Simulation summary

According to HISS, the (010) surface of Ca2SiO4 (C2/c) (11.0 Å film) has an ionization potential of 8.08 eV.

According to sX-LDA, BaI2O6(110) surface (C2/c) (12.3-Å-thick slab) has an ionization potential of 7.64 eV.

At the hybrid DFT (HSE06) level, ZnLaPS(11-20) surface (R-3m) (8.6-Å-thick slab) shows an ionization potential of 4.72 eV.

At the DFT (r2SCAN) level, zinc molybdenum oxide(001) surface (P2/c) (4.9-Å-thick slab) shows an ionization potential of 8.14 eV.

According to r²SCAN+D3(BJ), a 2D sheet of RhTeBr (P21/m) (4L) has an ionization potential of 6.05 eV.

At the DFT (r2SCAN) level, ordered Cd0.5Zn0.5O(010) surface (Cmc21) (6.3-Å-thick slab) shows an ionization potential of 5.62 eV.

At the DFT (r2SCAN) level, a neutral Se vacancy (V_{Se}) (site 1 of 2) in a sheet of NbSe2I2 (cell size N_atoms = 30) (remark: doubtful) shows an ionization potential of 5.43 eV.

According to HISS, ordered Cd0.5Zn0.5S(110) surface (Pmc21) (10.2-Å-thick slab) has an ionization potential of 6.91 eV.

At the HISS level, a neutral S vacancy (V_{S}) (site 2 of 2) in a sheet of Pt3TeS4Se (cell size N_atoms = 36) (remark: doubtful) shows an ionization potential of 5.68 eV.

According to DFT (r2SCAN), SrBaNCl(11-20) surface (R3m) (7.9-Å-thick slab) has an ionization potential of 2.30 eV.

According to MS0, ordered Ga0.5Al0.5Sb(110) surface (I-42d) (4.3-Å-thick slab) has an ionization potential of 5.18 eV.

According to HSE12s, SnGe4Si(010) surface (Cm) (8.2 Å slab, dangling bonds saturated with H) has an ionization potential of 4.83 eV.